Computed values

- gaseous FeCpH, name: (cyclopentadienyl)hydridoiron: CCSD(T)//ωB97X-D3(BJ) (remark: not checked against measurements) vertical ionization energy 8.04 eV, adiabatic ionization energy (the cation is rearranged) 7.94 eV, vertical electron affinity 0.67 eV, adiabatic electron affinity 0.71 eV, anion vertical detachment energy 0.72 eV
- gaseous P4, name: tetraphosphorus: PBE0-D3(BJ)//ωB97X-D3(BJ) vertical ionization energy 9.63 eV
- gaseous NH2Br, name: bromoamine: ωB97M-V//ωB97X-D3(BJ) vertical ionization energy 9.99 eV
- gaseous OsF6, name: osmium hexafluoride: r2SCAN-D4//ωB97X-D3(BJ) (remark: not checked against measurements) vertical ionization energy 11.77 eV, adiabatic ionization energy 11.76 eV, vertical electron affinity 4.52 eV, adiabatic electron affinity 4.87 eV, anion vertical detachment energy 5.16 eV
- gaseous GeMe3F, name: fluorotrimethylgermane: CCSD(T)//ωB97X-D3(BJ) (remark: not checked against measurements) vertical ionization energy 10.76 eV, adiabatic ionization energy 9.73 eV
- gaseous Ir(CO)(PF3), name: carbonyl(trifluorophosphine)iridium: B2GP-PLYP-D3(BJ)//ωB97X-D3(BJ) (remark: not checked against measurements) vertical ionization energy 8.63 eV, adiabatic electron affinity 2.52 eV, anion vertical detachment energy 3.32 eV
- gaseous SiH3(CF3), name: (trifluoromethyl)silane: PBE0-D3(BJ)//ωB97X-D3(BJ) (remark: not checked against measurements) vertical ionization energy 12.04 eV
- gaseous TeH(NEtMe), name: (ethylmethylamido)hydridotellurium: ωB97M-V//ωB97X-D3(BJ) (remark: not checked against measurements) vertical ionization energy 8.27 eV, adiabatic electron affinity (the anion is in loosely held pieces) 0.70 eV, anion vertical detachment energy (the anion is in loosely held pieces) 2.30 eV